Simulation summary

r2SCAN + T-matrix and Boltzmann transport run on 4H-SiC in P63mc, Au on Si's site, 4H polytype, hexagonal (h) Si site, neutral, 3 unpaired electrons, 1e20 defects/cm³, averaged over directions (remark: this method missed its lab check; leaves out scattering by the defect's spin or reorientation) finished: lattice thermal conductivity κL at 200 K = 179 W/m-K, lattice thermal conductivity κL at 400 K = 113 W/m-K, lattice thermal conductivity κL at 600 K = 84.2 W/m-K
r2SCAN + T-matrix and Boltzmann transport run on c-boron nitride, Fe in an interstitial position, net charge +2 per defect, number density 1 x 10^20/cm^3, scattering by free charge carriers excluded (remark: this method missed its lab check on dopants that give free carriers; the defect's scattering is probably a little low; rough, as a distortion around the defect is nearly unstable) finished: lattice thermal conductivity κL at 200 K = 275 W/m-K, lattice thermal conductivity κL at 400 K = 194 W/m-K, lattice thermal conductivity κL at 600 K = 180 W/m-K
PBEsol (partly with r2SCAN force constants) + T-matrix and Boltzmann transport run on wurtzite gallium mononitride in P6_3mc, S dopant on a N site, charge state +1, free-carrier scattering neglected, defect concentration 1 × 10²⁰ cm⁻³, directionally averaged (remark: the same calculation in r2SCAN missed its lab check on dopants that give free carriers; the defect's scattering is probably a little low) finished: lattice thermal conductivity κL at 200 K = 234 W/m-K, lattice thermal conductivity κL at 400 K = 113 W/m-K, lattice thermal conductivity κL at 600 K = 75.8 W/m-K
r2SCAN + T-matrix and Boltzmann transport run on zincblende Ge0.5Si0.5, Ni dopant on a Si site, ordered host, 1×10²⁰ defects per cm³ in charge state 0 (remark: this method missed its lab check; rough, as its electronic state depends on the k-points; the real, disordered material conducts heat much less well) finished: lattice thermal conductivity κL at 200 K = 26.0 W/m-K, lattice thermal conductivity κL at 400 K = 19.4 W/m-K, lattice thermal conductivity κL at 600 K = 16.2 W/m-K
r2SCAN + T-matrix and Boltzmann transport run on zincblende gallium monoarsenide in F-43m, Al in an interstitial position, net charge +1 per defect, number density 1 x 10^20/cm^3, scattering by free charge carriers excluded (remark: this method missed its lab check on dopants that give free carriers; the defect's scattering is probably a little low) finished: lattice thermal conductivity κL at 200 K = 31.0 W/m-K, lattice thermal conductivity κL at 400 K = 17.9 W/m-K, lattice thermal conductivity κL at 600 K = 12.7 W/m-K
r2SCAN + T-matrix and Boltzmann transport run on IGZO (ZnInGaO4) in R3m, Ta dopant on a Zn site, modeled as ordered, 1 x 10^20 defects per cm^3 of charge +3, ignoring phonon scattering by free carriers, mean over all directions (remark: this method missed its lab check on dopants that give free carriers; the defect's scattering is probably a little low; the real, disordered material conducts heat much less well) finished: lattice thermal conductivity κL at 200 K = 24.9 W/m-K, lattice thermal conductivity κL at 400 K = 12.5 W/m-K, lattice thermal conductivity κL at 600 K = 8.60 W/m-K
r2SCAN + T-matrix and Boltzmann transport run on zinc-blende InP in F-43m, I on P's site, charge +2, no free-carrier scattering, 1e20 defects/cm³ (remark: this method missed its lab check on dopants that give free carriers; the defect's scattering is probably a little low) finished: lattice thermal conductivity κL at 200 K = 25.6 W/m-K, lattice thermal conductivity κL at 400 K = 14.8 W/m-K, lattice thermal conductivity κL at 600 K = 10.6 W/m-K
PBEsol (partly with r2SCAN force constants) + T-matrix and Boltzmann transport run on monoclinic hafnium(IV) oxide, Mg dopant on a Hf site, charge state -2, free-carrier scattering neglected, defect concentration 1 × 10²⁰ cm⁻³, directionally averaged (remark: the same calculation in r2SCAN missed its lab check on dopants that give free carriers; the defect's scattering is probably a little low; the host's anharmonic force constants fit less well than usual) finished: lattice thermal conductivity κL at 200 K = 16.2 W/m-K, lattice thermal conductivity κL at 400 K = 8.35 W/m-K, lattice thermal conductivity κL at 600 K = 5.82 W/m-K
HSE06 (partly with r2SCAN force constants) + T-matrix and Boltzmann transport run on zincblende indium monoarsenide, Ca dopant on an In site, net charge -1 per defect, number density 1 x 10^20/cm^3, scattering by free charge carriers excluded (remark: the same calculation in r2SCAN missed its lab check on dopants that give free carriers; the defect's scattering is probably a little low) finished: lattice thermal conductivity κL at 200 K = 17.8 W/m-K, lattice thermal conductivity κL at 400 K = 10.2 W/m-K, lattice thermal conductivity κL at 600 K = 7.17 W/m-K
HSE06 (partly with r2SCAN force constants) + T-matrix and Boltzmann transport run on wurtzite aluminium nitride, Mg in an interstitial position, charge state +2, free-carrier scattering neglected, defect concentration 1 × 10²⁰ cm⁻³, directionally averaged (remark: the same calculation in r2SCAN missed its lab check on dopants that give free carriers; the defect's scattering is probably a little low) finished: lattice thermal conductivity κL at 200 K = 304 W/m-K, lattice thermal conductivity κL at 400 K = 135 W/m-K, lattice thermal conductivity κL at 600 K = 91.0 W/m-K
HSE06 (partly with r2SCAN force constants) + T-matrix and Boltzmann transport run on c-elemental silicon, Zn in an interstitial position, neutral, defect concentration 1 × 10²⁰ cm⁻³ (remark: the same calculation in r2SCAN missed its lab check; from a small supercell, whose images affect the defect strongly) finished: lattice thermal conductivity κL at 200 K = 116 W/m-K, lattice thermal conductivity κL at 400 K = 62.8 W/m-K, lattice thermal conductivity κL at 600 K = 44.4 W/m-K
PBEsol (partly with r2SCAN force constants) + T-matrix and Boltzmann transport run on bixbyite diindium trioxide in Ia-3, B dopant on an In site, In site symmetry C2, defect charge 0, B off-site (interstitial + vacancy type), N_def = 1e20 cm^-3 (remark: the same calculation in r2SCAN missed its lab check) finished: lattice thermal conductivity κL at 200 K = 12.5 W/m-K, lattice thermal conductivity κL at 400 K = 6.87 W/m-K, lattice thermal conductivity κL at 600 K = 4.99 W/m-K
PBEsol (partly with r2SCAN force constants) + T-matrix and Boltzmann transport run on beta-gallium sesquioxide in C2/m, N dopant on an O site, 3-fold O site (2 tetrahedral Ga neighbors), q = 0, 1 unpaired e⁻, defect density 1e20 cm^-3, isotropic average (remark: the same calculation in r2SCAN missed its lab check; leaves out scattering by the defect's spin or reorientation) finished: lattice thermal conductivity κL at 200 K = 27.4 W/m-K, lattice thermal conductivity κL at 400 K = 11.9 W/m-K, lattice thermal conductivity κL at 600 K = 7.72 W/m-K
HSE06 (partly with r2SCAN force constants) + T-matrix and Boltzmann transport run on cubic aluminium arsenide, C dopant on an As site, net charge -1 per defect, number density 1 x 10^20/cm^3, scattering by free charge carriers excluded (remark: the same calculation in r2SCAN missed its lab check on dopants that give free carriers; the defect's scattering is probably a little low) finished: lattice thermal conductivity κL at 200 K = 66.5 W/m-K, lattice thermal conductivity κL at 400 K = 37.4 W/m-K, lattice thermal conductivity κL at 600 K = 26.4 W/m-K
HSE06 (partly with r2SCAN force constants) + T-matrix and Boltzmann transport run on B1 magnesium monoxide, Be dopant on a Mg site, 1 x 10^20 uncharged defects per cm³, beryllium relaxed away from the ideal site (remark: the same calculation in r2SCAN missed its lab check) finished: lattice thermal conductivity κL at 200 K = 68.0 W/m-K, lattice thermal conductivity κL at 400 K = 33.4 W/m-K, lattice thermal conductivity κL at 600 K = 21.8 W/m-K
PBEsol (partly with r2SCAN force constants) + T-matrix and Boltzmann transport run on cubic boron monoarsenide in F-43m, Al in an interstitial position, net charge +1 per defect, number density 1 x 10^20/cm^3, scattering by free charge carriers excluded (remark: the same calculation in r2SCAN missed its lab check on dopants that give free carriers; rough, as its electronic state depends on the k-points; the force constants are rough) finished: lattice thermal conductivity κL at 200 K = 185 W/m-K, lattice thermal conductivity κL at 400 K = 102 W/m-K, lattice thermal conductivity κL at 600 K = 77.9 W/m-K
HSE06 (partly with r2SCAN force constants) + T-matrix and Boltzmann transport run on corundum (aluminum(III) oxide), O vacancy, isotropic average, with 1e20 neutral defects per cm³ (remark: the same calculation in r2SCAN missed its lab check; a lower structure may have been missed; this charge state may not be the stable one) finished: lattice thermal conductivity κL at 200 K = 60.1 W/m-K, lattice thermal conductivity κL at 400 K = 23.8 W/m-K, lattice thermal conductivity κL at 600 K = 15.5 W/m-K
HSE06 (partly with r2SCAN force constants) + T-matrix and Boltzmann transport run on wurtzite zinc monoxide in P6_3mc, Ni dopant on a Zn site, orientation-averaged, defect charge +1, spin moment 3 μB, concentration 1·10²⁰ cm⁻³, neglecting scattering by free electrons and holes (remark: the same calculation in r2SCAN missed its lab check on dopants that give free carriers; the defect's scattering is probably a little low; leaves out scattering by the defect's spin or reorientation) finished: lattice thermal conductivity κL at 200 K = 82.7 W/m-K, lattice thermal conductivity κL at 400 K = 34.7 W/m-K, lattice thermal conductivity κL at 600 K = 21.1 W/m-K
r2SCAN + T-matrix and Boltzmann transport run on C in Fd-3m, As on C's site, charge +1, no free-carrier scattering, 1e20 defects/cm³ (remark: this method missed its lab check on dopants that give free carriers) finished: lattice thermal conductivity κL at 200 K = 932 W/m-K, lattice thermal conductivity κL at 400 K = 518 W/m-K, lattice thermal conductivity κL at 600 K = 447 W/m-K
r2SCAN + T-matrix and Boltzmann transport run on c-boron monophosphide, Be dopant on a B site, net charge -1 per defect, number density 1 x 10^20/cm^3, scattering by free charge carriers excluded (remark: this method missed its lab check on dopants that give free carriers) finished: lattice thermal conductivity κL at 200 K = 598 W/m-K, lattice thermal conductivity κL at 400 K = 247 W/m-K, lattice thermal conductivity κL at 600 K = 159 W/m-K
PBEsol (partly with r2SCAN force constants) + Boltzmann transport (3- and 4-phonon and isotope scattering) run on zinc-blende AlP in F-43m (remark: only informally compared with measurements) finished: lattice thermal conductivity κL at 200 K = 150 W/m-K, lattice thermal conductivity κL at 300 K = 82.7 W/m-K, lattice thermal conductivity κL at 400 K = 56.5 W/m-K, lattice thermal conductivity κL at 600 K = 33.9 W/m-K [experiment: thermal conductivity = 92 W/(m K) (sphalerite, 300 K)]
PBEsol (partly with r2SCAN force constants) + T-matrix and Boltzmann transport run on zincblende gallium monophosphide in F-43m, Si in an interstitial position, net charge +2 per defect, number density 1 x 10^20/cm^3, scattering by free charge carriers excluded (remark: the same calculation in r2SCAN missed its lab check on dopants that give free carriers; the defect's scattering is probably a little low; from a small supercell, whose images affect the defect strongly) finished: lattice thermal conductivity κL at 200 K = 72.7 W/m-K, lattice thermal conductivity κL at 400 K = 37.6 W/m-K, lattice thermal conductivity κL at 600 K = 25.6 W/m-K
r2SCAN + T-matrix and Boltzmann transport run on beta-trisilicon tetranitride in P6_3/m, O in an interstitial position, isotropic average, with 1e20 neutral defects per cm³ (remark: this method missed its lab check; this method makes the pure crystal's conductivity far too high) finished: lattice thermal conductivity κL at 200 K = 216 W/m-K, lattice thermal conductivity κL at 400 K = 99.3 W/m-K, lattice thermal conductivity κL at 600 K = 65.2 W/m-K
PBEsol (partly with r2SCAN force constants) + T-matrix and Boltzmann transport run on diamond-cubic germanium, substitutional Ca, charge state -2, off-site Ca (interstitial–vacancy-like), free-carrier scattering neglected, defect concentration 1×10²⁰ cm⁻³ (remark: the same calculation in r2SCAN missed its lab check on dopants that give free carriers; from a small supercell, whose images affect the defect strongly; the host's gap nearly or wholly closes in this functional; rough, as an atom is too loosely held to be harmonic; sensitive to a small gap between the defect's levels) finished: lattice thermal conductivity κL at 200 K = 24.7 W/m-K, lattice thermal conductivity κL at 400 K = 15.5 W/m-K, lattice thermal conductivity κL at 600 K = 11.4 W/m-K